Computed values

## Ni4Zr3Ge4 (space group Immm, #71)
r2SCAN results
net magnetization: 0.00 μ_B/atom